Calculated properties

1. amorphous InGaZnO_x (In/Ga/Zn molar ratio 3/2/1), O atom (bonded to 2 In and 2 Ga; 3.22 Å from the defect) at an O vacancy holding two H (charge 0; as two H on metals; the missing O was bonded to 1 In and 2 Ga; nearest metals Ga at 2.1 Å, In at 2.1 Å, Ga at 2.4 Å, Ga at 3.2 Å and In at 3.7 Å): LAK on r²SCAN geometries (remark: such values missed their lab check; a learned potential made the glass) quadrupole coupling C_Q of ¹⁷O 3.27 MHz
2. β-Si3N4(0001) (NH2: 6.0/nm², NH: 6.0/nm²), reaction N-SiBr3* + NH3 → N-SiBr2(NH2)* + HBr (co-reactant's ligand exchange; following N-H* + SiBr4 → N-SiBr3* + HBr; the grafted Si is bonded to one NH of the surface), 1.50 nm² cell: HSE06-D3(BJ)//r²SCAN+rVV10 with a ωB97M-V cluster correction (remark: not checked against measurements) adsorption energy before reaction (negative if bound) -0.37 eV, reaction energy (from the separated reactants to the separated products) 0.27 eV, reaction energy (from the separated reactants to the adsorbed products, before desorption) -0.07 eV, desorption energy of the gaseous product 0.34 eV
3. SiH3Cl* → SiH3* + Cl* on Ni/Si-terminated NiSi(111) with 1.7 preadsorbed CH2CHCH2 per nm², 1.16 nm² cell: rev-vdW-DF2 (remark: this method missed its lab check on clean surfaces' barriers) activation barrier from the adsorbed reactant 0.19 eV, reverse activation barrier from the separately adsorbed products 1.42 eV, energy of the transition state relative to the gas-phase reactant -0.33 eV
4. reaction of Si(NH2)(OH)2-NH2 (Si3N4 cluster model) with two HF in water to break the Si–N bond, 3 further explicit waters, etchant at 1 mol/L, its parts already together, associative path: PBE0-D3(BJ)/SMD//B3LYP-D4 (remark: this method missed its lab check) Gibbs energy of the third intermediate relative to the separated reactants (adduct, 25 °C) -105.1 kJ/mol, Gibbs energy of the fourth transition state relative to the separated reactants (Si-N breaks, 25 °C) -64.0 kJ/mol, Gibbs energy of the product complex relative to the separated reactants (25 °C) -118.9 kJ/mol
5. amorphous SiO2/monolayer MoS2 stack, Si atom (bonded to 4 O at 1.58 to 1.76 Å; 2.3 Å from the defect's centre; 2.9 Å into the amorphous SiO2 from the interface) at an O vacancy (charge +2; 2.7 Å into the amorphous SiO2 from the interface) in a stack: PBEsol ΔSCF on HSE06+D3(BJ) geometries (remark: atoms' shifts narrowly missed their lab check; one small model of the interface; atoms move off their sites; not converged with the cell's size; the frozen core made Si's shifts 12% too large in test molecules) core-level Si 2p binding-energy shift (relative to the same atom without the defect) 1.22 eV, initial-state part of the Si 2p shift (relative to the same atom without the defect) 1.96 eV, final-state (screening) part of the Si 2p shift (relative to the same atom without the defect) -0.74 eV
6. surface Al(CH3)3 splitting into Al(CH3)2 and CH3, all adsorbed, on Al/Sc-terminated Al3Sc(111) precovered with 5.2 I per nm², 1.16 nm² cell: harmonic transition-state theory on r²SCAN+rVV10//rev-vdW-DF2 (remark: the same calculation in rev-vdW-DF2 missed its lab check on clean surfaces' barriers; the layer rearranges into a higher form than its reference, and a lower one may exist) log10 of the forward rate constant in s⁻¹ (200 °C) 4.9, log10 of the forward rate constant in s⁻¹ (300 °C) 5.9, log10 of the forward rate constant in s⁻¹ (400 °C) 6.7, log10 of the backward rate constant in s⁻¹ (300 °C, per site at unit coverages) 5.3, log10 of the reaction probability per collision from the gas (300 °C, if the layer doesn't block it) -6.2
7. amorphous indium gallium oxide with an atomic In:Ga ratio of 2:1, Ga atom (bonded to 5 O; 3.63 Å from the defect) at an O vacancy holding one H (charge -1; as H on metal; the missing O was bonded to 2 In and 1 Ga; nearest metals Ga at 1.6 Å, In at 1.9 Å, In at 2.4 Å, In at 3.1 Å and Ga at 3.1 Å): r2SCAN (remark: such values missed their lab check; a learned potential made the glass; metals trap two of the electrons, and in HSE06 such forms are almost never as stable as charge +1; the sign means little, as η is near 1) quadrupole coupling C_Q of ⁷¹Ga 21.5 MHz, field-gradient asymmetry η 0.95
8. Ni (space group Fm-3m, No. 225), freestanding 1-nm-thick (111)-oriented thin film, 5 atomic layers, 300 K, current along [1-21]: RPBE on rescaled PBEsol geometries (remark: not checked against measurements) ballistic conductance per width (Fermi level shifted by -0.2 eV) 18.6 G₀/nm, ballistic conductance per width (Fermi level shifted by -0.1 eV) 19.5 G₀/nm, ballistic conductance per width (Fermi level shifted by +0.1 eV) 20.6 G₀/nm, ballistic conductance per width (Fermi level shifted by +0.2 eV) 18.6 G₀/nm
9. HfZrO4 (space group Pc), Ga on Hf's site next to a vacancy of O, polar orthorhombic phase, Hf and Zr in alternate (001) planes, charge +2, spin 1/2, on the O site with 2 Hf and 1 Zr at a mean 2.11 Å, about C1 symmetry, nucleus: O with 2 Hf at 2.01 to 2.21 Å and 1 Zr at 2.15 Å, 2.7 Å from the atom with the most spin: PBEsol on HSE06 geometries isotropic ¹⁷O hyperfine coupling a -4.26 MHz, axial ¹⁷O hyperfine coupling b (A∥ = a + 2b) -11.4 MHz, quadrupole coupling eQVzz/h of ¹⁷O 1.47 MHz, net spin on the atom (in its Voronoi cell) 0.071 electrons
10. amorphous Ga-Zn oxide (Ga:Zn = 2:1), Ga atom (with a share of the trapped electrons; neighbours O at 1.87, 1.90 and 1.91 Å; nearest metal Ga at 2.41 Å; 2.29 Å from the defect) at interstitial H (charge -1; as a hydroxyl; nearest metals Ga at 2.3 Å, Zn at 2.5 Å, Ga at 2.7 Å, Zn at 2.8 Å and Ga at 2.9 Å): LAK on r²SCAN geometries (remark: such values missed their lab check; a learned potential made the glass; metals trap two of the electrons) quadrupole coupling C_Q of ⁷¹Ga -26.9 MHz, field-gradient asymmetry η 0.33
11. bixbyite In2O3, nitrogen-vacancy pair (N_{O}–V_{In}), charge 0, spin 1, on the In site with 6 O at a mean 2.19 Å, about C1 symmetry, nucleus: O with 1 N at 1.24 Å, 1.24 Å from the atom with the most spin: HSE06 isotropic ¹⁷O hyperfine coupling a -29.0 MHz, axial ¹⁷O hyperfine coupling b (A∥ = a + 2b) 26.3 MHz, quadrupole coupling eQVzz/h of ¹⁷O -7.46 MHz, field-gradient asymmetry η 0.36, net spin on the atom (in its Voronoi cell) 0.584 electrons, net s spin on the atom (in its PAW sphere) 0.010 electrons
12. aqueous etch step in which HF and H3O⁺ together break the Si-O bond of the Zr-silicate cluster SiF3-OZr(OH)3, 3 further explicit waters, etchant at 1 mol/L, its parts already together, associative path: B3LYP-D4/C-PCM (remark: this method missed its lab check; the metal has fewer neighbors than in many solids, so may react far more easily than its film; the metal may hold too few waters; forms with a further bridge, which can be much lower, were left out) Gibbs energy rise at 25 °C (between the two points that set ωB97M-V's barrier) 44.9 kJ/mol
13. ZrO2(-111) (monoclinic, hydroxylated, bridging OH at 4.5 nm⁻²), surface O atom (bonded to H and Zr, and to Si of the adsorbate; 0.4 Å above the adsorbate-free surface's top heavy atom) beside intact adsorbed SiHCl3, coverage 0.75 per nm²: r²SCAN+rVV10 (remark: at best metastable, as a reacted form is lower; a bond of the surface opens) bond length O-H 0.96 Å, bond length O-Zr 2.20 Å, bond length O-Si (to the adsorbate) 1.77 Å
14. amorphous indium zinc oxide with an atomic In:Zn ratio of 5:1, O atom (bonded to 3 In; 2.53 Å from the defect) at interstitial H (charge -1; as a hydroxyl; nearest metals In at 2.5 Å, In at 2.6 Å, In at 2.6 Å, In at 2.8 Å and In at 2.9 Å): r2SCAN (remark: such values missed their lab check; a learned potential made the glass; it may ionize in a larger cell; metals trap two of the electrons, and in HSE06 such forms are almost never as stable as charge +1) quadrupole coupling C_Q of ¹⁷O 4.43 MHz, field-gradient asymmetry η 0.33
15. α-quartz SiO2(10-10) with 7.6 vicinal silanols per nm², etch step (*O)3Si(OH) + HF(g) + H2O(g) → (*O)3SiF + H2O(g) + H2O(g) (HF replacing OH, with H2O as the proton's relay), 1.31 nm² cell: HSE06-D3(BJ)//r²SCAN+rVV10 with a CCSD(T) cluster correction (remark: r2SCAN+rVV10 missed its lab check on barriers; the saddle may be that of another motion) activation barrier (from the adsorbed state) 1.35 eV, transition-state energy (relative to the separated reactants) 0.18 eV, reverse barrier (from the adsorbed products) 1.52 eV, overall barrier (largest rise from any state to a later one, desorption included) 1.37 eV
16. reaction AlH3(N(CH3)3)* → AlH3* + N(CH3)3* on Mo(110) precovered with 2.9 (CH3)3CN per nm², 1.75 nm² cell: harmonic transition-state theory on r²SCAN+rVV10//rev-vdW-DF2 (remark: the same calculation in rev-vdW-DF2 missed its lab check on clean surfaces' barriers; it may split as it lands; only an estimate, as no saddle converged; may be too fast, as any rise to the separated fragments isn't counted) log10 of the forward rate constant in s⁻¹ (200 °C) 1.2, log10 of the forward rate constant in s⁻¹ (300 °C) 3.6, log10 of the forward rate constant in s⁻¹ (400 °C) 5.4
17. wurtzite Al0.75Sc0.25N with Hf on 6.25% of the cation sites and compensating vacancies on 2.08% of the cation sites, (0001) film at +1% biaxial strain, one quasi-random Al32Sc12Hf3N48 cell: r2SCAN (remark: the same calculation in HSE06 missed its lab check) calculated band gap (counting any defect levels) 2.85 eV
18. hydroxylated m-HfO2(-111) with 2.3 terminal and 2.3 bridging OH groups per nm², band of the antisymmetric C-H stretch of CH3 bonded to Al and Hf (one mode per cell) at the reacting site after the step O-H* + AlMe3 → O-AlMe2* + CH4, 1.3 nm² cell: rev-vdW-DF2 (remark: the product may have lower forms) mean length of the stretching bonds 1.102 Å
19. MoSi2 (space group I4/mmm, No. 139), V_Mo–O complex, O next to 3 Si, including the vacancy's formation, O taken from O2 gas, removed Mo referred to the pure element: PBEsol on rescaled r²SCAN geometries (remark: not checked against measurements; vacancy energies converge slowly with the cell's size in this crystal) solution energy (without zero-point energy) 1.68 eV, solution energy (with zero-point energy from r2SCAN) 1.71 eV
20. gaseous Ag(MeCp), name: (methylcyclopentadienyl)silver: G0W0@ωB97X-D3(BJ)//ωB97X-D3(BJ) (remark: not checked against measurements) binding energy of occupied level 1 (counted from the highest, with levels of like energy grouped) 7.2 eV, binding energy of occupied level 2 (counted from the highest, with levels of like energy grouped) 7.4 eV, binding energy of occupied level 3 (counted from the highest, with levels of like energy grouped) 11.3 eV, binding energy of occupied level 4 (counted from the highest, with levels of like energy grouped) 11.4 eV, binding energy of occupied level 5 (counted from the highest, with levels of like energy grouped) 11.6 eV, binding energy of occupied level 6 (counted from the highest, with levels of like energy grouped) 11.8 eV
21. GaN (space group F-43m, No. 216), in tension along [100], other stresses relaxed: r2SCAN transverse strain (along [010], at 15% tensile strain) -4.0 %, transverse strain (along [010], at 17.5% tensile strain) -4.4 %, transverse strain (along [010], at 20% tensile strain) -4.7 %, transverse strain (along [010], at 22.5% tensile strain) -5.0 %, transverse strain (along [010], at 25% tensile strain) -5.1 %, transverse strain (along [010], at 27.5% tensile strain) -5.3 %
22. zircon-type HfO4Si, lanthanum-vacancy pair (La_{Hf}–V_{O}), charge +2, spin 1/2, about C1 symmetry, nucleus: O with 1 Si at 1.65 Å and 2 Hf at 2.16 to 2.28 Å, 2.28 Å from the atom with the most spin: HSE06 (remark: the defect's images may have set the spin's place) principal ¹⁷O hyperfine value (smallest in size) 0.44 MHz, principal ¹⁷O hyperfine value (middle in size) 1.73 MHz, principal ¹⁷O hyperfine value (largest in size) -151 MHz, core-polarization part of the isotropic ¹⁷O hyperfine coupling 42.8 MHz
23. Co substituting for Ti at the (101) twin boundary in C54 TiSi2, one solute atom per 0.80 nm², with a the shortest axis and c the longest: r2SCAN (remark: not checked against measurements; the host has moments that may be an artifact) Rice-Wang change in the work of separation per solute atom (negative if embrittling) (solute at its most stable site on either fracture surface) -1.52 eV, change in the work of separation per area (solute at its most stable site on either fracture surface) -0.30 J/m², free-surface segregation energy from a substitutional site in bulk TiSi2 (negative if bound) (solute at its most stable site on either fracture surface) -1.66 eV
24. gaseous Cr(C2H4)(CO)4⁺, quartet, cation of: tetracarbonyl(ethylene)chromium: B2GP-PLYP-D3(BJ)//ωB97X-D3(BJ) (remark: a ground state's spin is unsure; spin-contaminated) electronic energy of the doublet relative to the quartet -0.41 eV
25. amorphous InGaZnO4, Zn atom (bonded to 6 O; 3.83 Å from the defect) at an O vacancy with one H 2.4 Å away (charge -1; as H on metal; the missing O was bonded to 3 In and 1 Ga; the metals nearest to the vacant site are Ga at 1.4 Å, In at 1.9 Å, In at 2.1 Å, In at 2.5 Å and Ga at 3.4 Å): LAK on r²SCAN geometries (remark: such values missed their lab check; a learned potential made the glass; it may ionize in a larger cell; metals trap two of the electrons, and in HSE06 such forms are almost never as stable as charge +1) quadrupole coupling C_Q of ⁶⁷Zn 16.8 MHz
26. Co (space group Fm-3m, No. 225), phosphorus interstitial migration, ferromagnetic, at the highest saddle for diffusion in three dimensions, P next to 6 Co, host Co displaced off the lattice sites: RPBE (remark: rough, from a coarse k-mesh) relaxation volume 16.4 Å³
27. second transition state in the aqueous cleavage of the Si-O bond of Si(OH)2F-OH by water (helped by H3PO4), 3 further explicit waters, etchant at 1 mol/L, associative path; at this point: 2 H transfers: ωB97M-V/SMD//B3LYP-D4 Si-O Wiberg bond order (bond to the leaving group) 0.64, intrinsic atomic orbital charge on the central Si 1.93 e, intrinsic atomic orbital charge on the leaving O -0.85 e
28. the gas-phase dissociation Co(tBu-dad)2⁺ → Co(tBu-dad)⁺ + tBu-dad, tBu-dad: 1,4-di-tert-butyl-1,4-diazabutadiene: ωB97M-V//ωB97X-D3(BJ) (remark: not checked against measurements; spin-contaminated) dissociation energy at 0 K 3.21 eV
29. As vacancy near where Al2O3 meets the cation-terminated (001) face of In0.5Ga0.5As, 4.9 Å into the In0.5Ga0.5As from interface 1, the upper cation-terminated (001) face of In0.5Ga0.5As against Al2O3, at a site bonded to 2 Ga + 2 In: HSE06 (remark: one site in one model; one charge is only metastable; the defect moves or rebonds away from this site; includes a wider rearrangement of the stack; this method missed its lab check) transition level above valence band of In0.5Ga0.5As (-2/-3) 1.11 eV, transition level below conduction band of In0.5Ga0.5As (-2/-3) -0.59 eV, transition level above valence band of amorphous Al2O3 (-2/-3) 3.50 eV, transition level below conduction band of amorphous Al2O3 (-2/-3) 1.94 eV
30. 6L WSe2 stack with AbA BcB AbA CaC BcB CaC stacking, sites lettered from the bottom, anions in capitals: rev-vdW-DF2 (remark: not checked against measurements) mean electrostatic potential at layer 2's atoms minus layer 1's (from the bottom) -40.9 mV, mean electrostatic potential at layer 3's atoms minus layer 2's (from the bottom) 51.6 mV, mean electrostatic potential at layer 4's atoms minus layer 3's (from the bottom) 53.4 mV, mean electrostatic potential at layer 5's atoms minus layer 4's (from the bottom) 52.1 mV, mean electrostatic potential at layer 6's atoms minus layer 5's (from the bottom) -60.9 mV
31. non-polar orthorhombic HfO2 (space group Pbcn) co-doped with 6.25 cat.% Mg and 12.5 cat.% Ta, stress-free, one quasi-random Hf26Ta4Mg2O64 cell: r²SCAN+rVV10 (remark: not checked against measurements) shortest edge of the pseudocubic cell 4.884 Å, middle edge of the pseudocubic cell 5.170 Å, longest edge of the pseudocubic cell 5.669 Å
32. gas-phase protolysis ScCp2Cl + N2H4 → Sc(NH2NH)Cp2 + HCl: ωB97X-D3(BJ) Sc-Cl distance (reacting bond in the first reactant) 2.37 Å, Sc-Cl Mayer bond order (reacting bond in the first reactant) 1.00, Hirshfeld charge on the Sc in the first reactant 0.44 e, H-N distance (reacting bond in the second reactant) 1.02 Å, H-N Mayer bond order (reacting bond in the second reactant) 0.99